With LDA, we obtain for the (110) surface of K2CuO2 [I4/mmm] (10.9 Å film) (remark: doubtful: it includes the strain energy of another functional's geometry) a surface energy of 0.4 J/m².

Calculations on the (11-20) surface of NiAuSnSb [P3m1] (4.1 Å film) with PBEsol yield a surface energy of 0.8 J/m².

With PET-OMat-S (machine-learned potential), we obtain for the (100) surface of LaRuSn3 [I4mm] (4.7 Å film) a surface energy of 0.8 J/m².

With HSE06, we obtain for the (001) surface of LaZn2In [Pmma] (15.3 Å film) (remark: doubtful: it includes the strain energy of another functional's geometry) a surface energy of 0.7 J/m².

Calculations on the (10-10) surface of Zn3S2Te [P63mc] (3.4 Å film) with PBEsol yield a surface energy of 0.5 J/m².

Calculations on a (101̄1) slab of ilmenite-type NaMnCl₃ (slab thickness = 10.8 Å) with r2SCAN yield a surface energy of 0.3 J/m².

Calculations on a (010) slab of RbGaP [C2/m] (slab thickness = 9.9 Å) with r2SCAN+SOC yield a surface energy of 0.4 J/m².

With HSE06, we obtain for a (100) slab of Zr₂Te [C2/m] (slab thickness = 15.2 Å) (remark: doubtful: it includes the strain energy of another functional's geometry) a surface energy of 0.9 J/m².

With WC, we obtain for the (001) surface of PdAg2 [Pnma] (18.1 Å film) (remark: doubtful: it includes the strain energy of another functional's geometry) a surface energy of 1.3 J/m².

Calculations on the (100) surface of Cs3AuGe4 [Pmmn] (10.7 Å film) with r2SCAN+D3(BJ) (remark: doubtful: it includes the strain energy of another functional's geometry) yield a surface energy of 0.4 J/m².

Calculations on a (001) slab of Mn₂Fe [C2/c] (slab thickness = 7.8 Å) with MEAM (force field) yield a surface energy of 1.6 J/m².

Calculations on a (101) slab of Pt₃Cu₄ [I4/mmm] (slab thickness = 8.2 Å) with r2SCAN+SOC (remark: doubtful: it includes the strain energy of another functional's geometry) yield a surface energy of 2.0 J/m².

With MACE-MPA-0 (machine-learned potential), we obtain for a (010) slab of NbNiGe [Pnma] (slab thickness = 5.6 Å) a surface energy of 2.1 J/m².

Calculations on a (001) slab of Ni₄S [P4̄2₁c] (slab thickness = 5.0 Å) with PET-OMat-S (machine-learned potential) yield a surface energy of 1.3 J/m².

With optPBE-vdW, we obtain for the (010) surface of Ag2In5Sn [Cm] (4.8 Å film) (remark: doubtful: it includes the strain energy of another functional's geometry) a surface energy of 0.5 J/m².

Calculations on a (112̄0) slab of CoNiSn₄ [R3̄m] (slab thickness = 6.5 Å) with r2SCAN+rVV10 (remark: doubtful: it includes the strain energy of another functional's geometry) yield a surface energy of 1.1 J/m².

Calculations on a (112̄0) slab of LaOH [R3̄m] (slab thickness = 8.0 Å) with r2SCAN+D4+SOC yield a surface energy of 1.0 J/m².

With vdW-DF3-opt2, we obtain for a (110) slab of NbRhCuIn [F4̄3m] (slab thickness = 6.7 Å) (remark: doubtful: it includes the strain energy of another functional's geometry) a surface energy of 1.8 J/m².

Calculations on a (112̄0) slab of PtCu₃ [R3̄m] (slab thickness = 5.3 Å) with r2SCAN yield a surface energy of 1.9 J/m².

With LDA (VWN), we obtain for a (001) slab of Ti₂Ge [I4/mmm] (slab thickness = 21.4 Å) (remark: doubtful: it includes the strain energy of another functional's geometry) a surface energy of 1.8 J/m².

With SevenNet-0 (machine-learned potential), we obtain for a (110) slab of Hf₂RhZn [P4/mmm] (slab thickness = 7.0 Å) a surface energy of 1.4 J/m².

Calculations on a (001) slab of Al₂VO₅ [Cmcm] (slab thickness = 9.6 Å) with r2SCAN+D3(BJ)-ATM (remark: doubtful: it includes the strain energy of another functional's geometry) yield a surface energy of 1.1 J/m².

With r2SCAN+rVV10, we obtain for a (101̄0) slab of Ti₃Co₂Ga₃ [P6̄2m] (slab thickness = 11.4 Å) a surface energy of 2.7 J/m².

Calculations on the (100) surface of PtGeTe [Pca21] (12.5 Å film) with HSE03 (remark: doubtful: it includes the strain energy of another functional's geometry) yield a surface energy of 0.9 J/m².

Calculations on the (100) surface of Mn2Sn3O8 [C2/m] (10.0 Å film) with rigid-ion Morse (force field) yield a surface energy of 0.6 J/m².

With MEAM (force field), we obtain for a (100) slab of Pd₂Al [Pnma] (slab thickness = 5.4 Å) a surface energy of 1.5 J/m².

Calculations on a (100) slab of BaSrCdAs₂ [Cmc2₁] (slab thickness = 9.0 Å) with r2SCAN yield a surface energy of 0.9 J/m².

With HSE06, we obtain for a (112̄0) slab of Ge₃C [R3̄m] (slab thickness = 9.1 Å) (remark: doubtful: it includes the strain energy of another functional's geometry) a surface energy of 0.7 J/m².

With HISS, we obtain for a (101̄0) slab of LaPt₂Ga [P6₃/mmc] (slab thickness = 15.2 Å) (remark: doubtful: it includes the strain energy of another functional's geometry) a surface energy of 1.7 J/m².

With HISS, we obtain for a (110) slab of AgIn₂Sn₂ [I4mm] (slab thickness = 11.5 Å) (remark: doubtful: it includes the strain energy of another functional's geometry) a surface energy of 0.4 J/m².

Calculations on a (100) slab of NiSi [Pmmn] (slab thickness = 4.4 Å) with MACE-MPA-0 (machine-learned potential) (remark: doubtful) yield a surface energy of 1.7 J/m².

Calculations on a (001) slab of FeAl [Imma] (slab thickness = 16.3 Å) with PET-OMat-S (machine-learned potential) yield a surface energy of 1.6 J/m².